Computed values

Ni9Fe2Mn (P4/mmm, no. 123) by PBEsol (remark: doubtful: it includes the strain energy of another functional's geometry) => formation energy -0.11 eV per atom
W3CP2 (R32, no. 155) by PET-OMat-S (machine-learned potential) => formation energy -0.13 eV per atom
NiNa2KO3 (Cmcm, no. 63) by PBE+U => formation energy -1.41 eV per atom
MoWSi4 (Cmme, no. 67) by LAK (remark: doubtful: it includes the strain energy of another functional's geometry) => formation energy -0.29 eV per atom